Calculated properties

r²SCAN+DMFT on the frontier bands at 600 K, paramagnetic run on MgV2O5 (Cmcm), bands: r2scan, kelvin: 600 finished: paramagnetic gap from DMFT on the frontier bands = 3.5 eV, paramagnetic-state persistent on-site moment (one Cartesian component) from dynamical mean-field theory on the frontier bands = 1 μ_B